## I2(a) → 2 I(a) step on a TaSi2(10-12) slab with Si termination
rev-vdW-DF2 results
remark: the saddle is mainly another motion than the bond's breaking
TS bond distance of the cleaving I–I bond: 3.04 Å
TS imaginary mode frequency with a frozen slab (absolute value): 12 cm^-1
transition-state net Bader charge of the adsorbate: -0.41 e
change in forward activation energy on including zero-point energy: 0.00 eV